DFT results

Y$_{2}$O$_{2}$Te [I4/mmm, #139], (110) plane strained biaxially by -1.6% by PET-OMAD-S (machine-learned potential) => strain energy per atom 6.239 meV/atom, half-trace of the in-plane stress tensor (compression negative) -3.672 GPa